First-principles data

## CuMg4O5 (C2/m)
hybrid DFT (HSE06) results
calculated energy gap: 3.63 eV

## NaZn<sub>2</sub>InCl<sub>6</sub> (C2/c)
r²SCAN+rVV10 results
average Bader volume of Na: 9.7 Å³
average Bader volume of Zn: 12.8 Å³
average Bader volume of In: 29.8 Å³
average Bader volume of Cl: 33.7 Å³